HfV$_3$C$_4$ (R-3m), (11-20) slab, 6.0 Å thick layer | vdW-DF3-opt1 (remark: doubtful: it includes the strain energy of another functional's geometry) | specific surface energy: 3.33 J/m^2
Pt$_2$Cu (Pnma), (100) slab, 7.6 Å thick layer | HISS+SOC (remark: doubtful: it includes the strain energy of another functional's geometry) | specific surface energy: 2.05 J/m^2
Cs3ClBr2 (P-3m1), (10-10) surface, 4.3 Å film | r²SCAN | specific surface energy: 0.21 J/m^2
Fe$_5$Si (P4/mmm), (110) slab, 7.9 Å thick layer | HSEsol (remark: doubtful: it includes the strain energy of another functional's geometry) | specific surface energy: 2.06 J/m^2
Ba$_2$ZnNAs (P2$_1$/m), (010) slab, 8.3 Å thick layer | HSE | specific surface energy: 0.72 J/m^2
Hf$_4$CuZn$_3$ (P4/mmm), (110) slab, 9.1 Å thick layer | GGA-PBEsol | specific surface energy: 1.96 J/m^2
HfPo (P63/mmc), (11-20) surface, 5.6 Å film | GGA-PBEsol | specific surface energy: 0.82 J/m^2
CuPtSb (Cmce), (001) slab, 12.9 Å thick layer | PET-OMAD-S (machine-learned potential) | specific surface energy: 1.39 J/m^2
Zr2N2O (C2/m), (001) surface, 12.2 Å film | r²SCAN | specific surface energy: 0.94 J/m^2
CaMg$_2$Ir (Cmcm), (100) slab, 10.6 Å thick layer | MACE-MPA-0 (machine-learned potential) | specific surface energy: 0.92 J/m^2
Sc$_3$CuAl$_2$ (P4/mmm), (101) slab, 12.3 Å thick layer | SevenNet-0 (machine-learned potential) | specific surface energy: 1.46 J/m^2
WPd4Au (Pmmm), (110) surface, 4.5 Å film | EAM (force field) | specific surface energy: 1.47 J/m^2
TiCoGe$_2$ (P4/nmm), (100) slab, 3.7 Å thick layer | r²SCAN | specific surface energy: 1.37 J/m^2
NbV4Mn5 (P4/mmm), (101) surface, 11.3 Å film | HSEsol (remark: doubtful: it includes the strain energy of another functional's geometry) | specific surface energy: 3.97 J/m^2
BaAu$_2$GaAl (P4/nmm), (100) slab, 9.2 Å thick layer | GGA-PBEsol | specific surface energy: 0.84 J/m^2
MgScRhZn (F-43m), (110) surface, 4.5 Å film | r²SCAN | specific surface energy: 1.21 J/m^2
Fe$_2$Pd$_3$Ni (C2/m), (100) slab, 11.8 Å thick layer | EAM (force field) | specific surface energy: 1.86 J/m^2
BaAg$_5$Ga$_2$ (Immm), (010) slab, 11.3 Å thick layer | GGA-PBEsol | specific surface energy: 0.88 J/m^2
W2Mo5 (I4/mmm), (101) surface, 9.3 Å film | GGA-PBEsol | specific surface energy: 3.75 J/m^2
Zr$_3$ZnO (Cmcm), (110) slab, 12.9 Å thick layer | LDA (remark: doubtful: it includes the strain energy of another functional's geometry) | specific surface energy: 2.28 J/m^2
Zr4CN3 (P4/mmm), (110) surface, 11.5 Å film | r²SCAN | specific surface energy: 1.62 J/m^2
CaAg$_2$Zn$_2$ (I4/mmm), (100) slab, 6.3 Å thick layer | HSE (remark: doubtful: it includes the strain energy of another functional's geometry) | specific surface energy: 0.78 J/m^2
Mg$_6$Pt$_5$Ag (P2/m), (001) slab, 6.8 Å thick layer | GGA-PBEsol | specific surface energy: 1.34 J/m^2
SrYGa4 (I-4m2), (100) surface, 6.3 Å film | r2SCAN+SOC (remark: doubtful: it includes the strain energy of another functional's geometry) | specific surface energy: 1.10 J/m^2